First-principles data

r2SCAN+rVV10//rev-vdW-DF2 run on atomic N adsorbed on N/Ti-terminated TiN(100) (remark: the same calculation in rev-vdW-DF2 missed its lab check) finished: formation energy (against NH3(g) and H2(g)) = 1.94 eV